DFT results

HSE gives the (100) surface plane of HfPtPd2 (I4/mmm, No. 139) (5.9 Å thick) a calculated band gap of 0.0 eV.
HSE gives the (001) surface plane of Pb2SO4F2 (C2/c, No. 15) (8.2 Å thick) a calculated band gap of 5.3 eV.